Computed values

trigonal BaZn2F6 (P-31m) / r2SCAN / vibrational frequency with the highest IR intensity: 318 cm^-1 / intensity of the strongest IR band: 659 km/mol / infrared intensity sum: 1916 km/mol / maximum polar-mode LO frequency ω_LO: 453 cm^-1
triclinic NaP15 (P-1), electron transport / r²SCAN+SOC / Seebeck coefficient α for a doping density of 1e+18/cm³ at 600 K: -643 μV/K / Seebeck coefficient α for a doping density of 1e+19/cm³ at 600 K: -445 μV/K / Seebeck coefficient α for a doping density of 1e+20/cm³ at 600 K: -251 μV/K / Seebeck coefficient α for a doping density of 1e+21/cm³ at 600 K: -92 μV/K
hexagonal TmPt2Sn (P63/mmc) / r2SCAN / plasma energy ħω_p along a: 5.5 eV / plasma energy along the c axis: 3.2 eV
orthorhombic Ba2Ge2Se5 (Pnma), T = 300 K / r²SCAN+rVV10 / lattice contribution to the thermal conductivity parallel to a: 1.0 W m⁻¹ K⁻¹ / lattice contribution to the b-axis thermal conductivity: 0.93 W m⁻¹ K⁻¹ / c-axis lattice thermal conductivity: 0.96 W m⁻¹ K⁻¹